DFT results

F at an O vacancy near the interface of amorphous Al$_2$O$_3$ with SnO(001) (2.7 Å from interface 1 on the SnO side) was studied in HSE06+D3(BJ) (remark: one site in one model; its depth differs with its charge), where its net spin moment (charge state 0) equals 1 μB, its length of the F atom's shortest bond, to Sn (charge state 0) equals 2.203 Å, its intrinsic atomic orbital (IAO) charge of the F atom (charge state 0) equals -0.58 e and its largest Hirshfeld spin of one atom, on Sn (charge state 0) equals 0.25 μB.

The etch reaction SrF2(s) + Hdmae(g) → SrF(dmae)(g) + HF(g) (dmae = 2-dimethylaminoethoxide) of SrF$_2$ in its bulk form (space group Fm-3m) was studied in r2SCAN+rVV10, where its overall reaction energy per atom removed equals 4.91 eV.

A platinum interstitial in tantalum(V) nitride (Ta$_3$N$_5$) (space group Cmcm) was studied in HSE06 hybrid DFT (remark: a lower state may be missing; spin-orbit coupling matters here, and is left out; less sure for a partly filled d or f shell; this method missed its lab check), where its transition level above valence band (+2/0) equals 1.51 eV and its transition level below conduction band (+2/0) equals 0.76 eV.

InP (F-43m) at a substitutional B doping level of 6.1×10²⁰ cm⁻³ (In-site dopant fraction x = 3.12%) (non-SOC calculation, ordered array of charge-neutral dopants, undoped r2SCAN+rVV10 cell parameters) was studied in TASK on r2SCAN geometries (remark: not checked against measurements), where its shift on doping of the lowest level into which the conduction band edge splits equals -0.226 eV, its spectral weight of the lowest level into which the conduction band edge splits equals 79 %, its shift on doping of the second-lowest level into which the conduction band edge splits equals 0.390 eV and its spectral weight of the second-lowest level into which the conduction band edge splits equals 18 %.

Within HISS, interstitial O near the interface of amorphous ZrO2 on amorphous SiO2 (0.8 Å into the amorphous ZrO2 from interface 1, bonded to 2 O at charge +2, bonded to 3 Zr at charge -2, Fermi level at the VBM of amorphous ZrO2, against O2 molecules) (remark: one site in one model; the defect moves or rebonds away from this site; not converged with the cell's size; its depth differs with its charge; not checked against measurements) is found to have a formation energy (charge -2) of 5.51 eV.

Within r2SCAN+rVV10//rev-vdW-DF2, dissociation of adsorbed CH$_2$N into HCN* and H* on Al-terminated ZrAl$_3$(110) (D0₂₃ structure) (remark: the same calculation in rev-vdW-DF2 missed its lab check) is found to have an activation barrier from the adsorbed reactant of 1.29 eV.

Within r2SCAN meta-GGA, an O atom (bonded to 3 In and 1 Zn at 1.91 to 2.46 Å) in amorphous In-Ga-Zn oxide (In:Ga:Zn = 3:1:1) (defect-free, quenched sample 6) (remark: such values missed their lab check; a learned potential made the glass; the sign means little, as η is near 1) is found to have a quadrupole coupling C_Q of ¹⁷O of -3.10 MHz and a field-gradient asymmetry η of 1.

Within r2SCAN meta-GGA, Ni-site Au in amorphous Ni$_{60}$Nb$_{40}$ (site-averaged) (remark: not checked against measurements; a learned potential made the glass; only 2 sites gave a value; sites were chosen for an easy hop of the host's atom) is found to have a binding energy to a neighbouring Ni vacancy (positive if they attract) of 0.29 eV and a barrier to hop into a neighbouring Ni vacancy of 0.21 eV.

The etch step (*Si)2(*SiBr)SiBr + F(g) → (*Si)2SiBrF + *SiBr• (F• breaking the Si-Si dimer bond) on Si(100)-(2×1), with one Br on each dimer atom (1.18 nm² cell) was studied in r2SCAN+rVV10 (remark: this method missed its lab check on barriers; a barrierless path may exist; a lower path may exist; its electronic state is in doubt; other bonds change too; semilocal DFT tends to lower or remove radicals' barriers; the etchant has already bound at the start; the path was followed in a higher electronic state; the saddle covers only part of the step; the saddle may be that of another motion), where its reverse barrier equals 0.56 eV.

Within optB88-vdW//rev-vdW-DF2, CHCHCCHCH adsorbed on the (100) facet of NiAl with Al as the terminating layer (remark: the same calculation in rev-vdW-DF2 missed its lab check) is found to have a formation energy (against CH4(g) and H2(g)) of 3.51 eV.

dititanium nitride (Ti$_2$N) (space group P4$_2$/mnm) (anti-rutile-type structure, in tension along [001], other stresses relaxed) was studied in r2SCAN meta-GGA, where its true tensile stress (at 30% tensile strain) equals 41.9 GPa, its true tensile stress (at 32.5% tensile strain) equals 41.5 GPa and its true tensile stress (at 35% tensile strain) equals 40.9 GPa.

Within ωB97M-V with measured sublimation enthalpies, the reaction Rh(C2H4)2(acac)(g) + 7 NH3(g) → Rh(s) + 7 HCN(g) + 2 CO(g) + 29/2 H2(g) (acac: acetylacetonate) (remark: this method missed its lab check) is found to have a reaction enthalpy at 298 K of 14.01 eV.